Computed values

## SiH3Cl adsorbed on Si-terminated Mo3Si(110) precovered with 7.4 Br per nm², 1.35 nm² cell
rev-vdW-DF2 results
Si-H bond length within the adsorbate: 1.49 Å
Si-Cl bond length within the adsorbate: 2.08 Å